When Zr3Mn2Ga [P4/mmm] is calculated with r2SCAN, the reflectance (450 nm) is 49 %, the reflectance (550 nm) is 60 %, the reflectance (633 nm) is 60 % and the reflectance (650 nm) is 60 %. When Ag7Zn3Ga2 [Fmmm] is calculated with r2SCAN, the states at the Fermi level per eV per atom of its element (Ag 4d) is 0.049, the states at the Fermi level per eV per atom of its element (Zn 3d) is 0.006, the states at the Fermi level per eV per atom of its element (Ga 4s) is 0.11 and the states at the Fermi level per eV per atom of its element (Ga 4p) is 0.49. We ran r2SCAN on Ag3Al4Zn [Pmn21] and found that its shear modulus is 31.0 GPa, its Young's modulus is 83.9 GPa, its Poisson ratio is 0.35, its density is 6.37 g/cm³, its hydrostatic bulk modulus is 93.9 GPa and its universal anisotropy index is 1.3. We ran r2SCAN on Co2Si3Ti3 [Cmcm] and found that its net magnetic moment is 0.00 μB per atom. When TlTm2CuS4 [Cmcm] is calculated with r2SCAN, the distance to the next valence band is 0.00 eV. We ran r2SCAN+rVV10 on Na4RaSb2 [R-3m] and found that its hole mass (in the ab plane) is 1.3 m_e and its hole mass (along c) is 0.62 m_e. When ordered CsBr0.8Cl0.2 [Immm] is calculated with r2SCAN+rVV10, the distance to the next valence band is 0.00 eV. When RhPt2Zn5 [I4/mmm] is calculated with r2SCAN, the colour CIELAB (L*) is 80, the colour CIELAB (a*) is -2, the colour CIELAB (b*) is 13 and the colour CIELAB (C*) is 14. When GaLa2Zn7 [P-4m2] is calculated with r2SCAN, the width of hyperbolic range is 0.00 eV and the mean interband ε2 from 800 to 2500 nm is 33. We ran r2SCAN+U on iron(II) oxide [C2/m] and found that its electron mass (at 3° from c) is 0.35 m_e, its electron mass (along b) is 0.36 m_e and its electron mass (at 3° from the normal to the bc plane) is 0.37 m_e. When F6RhZn [R-3] is calculated with r2SCAN, the other spins edge below the valence band top is 0.29 eV and the other spins edge above the conduction band bottom is 1.95 eV. When Cs5U2F12 [C2/m] is calculated with r2SCAN+U, the volume is 22.3 Å³ per atom.